compound	case	theory	remark	lower limit of log10 of the uptake-rate ratio W(110)/Si3N4 at 550 °C	upper end of the range of log10(rate on W(110) / rate on Si3N4) for uptake at 550 °C
bare W(110) versus amorphous Si3N4 with 4.3 NH2 and 4.3 NH per nm²	initial uptake of MoCl5 after the inhibitor N,N-dimethylaniline (100 Pa; a layer with a one-molecule gap in each cell wherever it stays), at 10 Pa precursor	transition-state theory on rev-vdW-DF2//r2SCAN+rVV10 (no better than guessing on published processes)	this method missed its lab check on sticking probabilities; first steps on ideal surfaces, not a film's selectivity; one patch of a glass that a learned potential made; the limits are for a further step that takes 1 s or no time; the slab has a lower form; this approach missed its lab check on selectivity; uptake on Si3N4 may be too high; uptake on W(110) may be too high	0.4	1.4